Q: What does PBE give for ZrTiSiGe (P21) (2 + 2 superlattice)?
A: The mean distance from Si to its 9 nearest neighbours is 2.678 Å and the mean distance from Ge to its 9 nearest neighbours is 2.721 Å.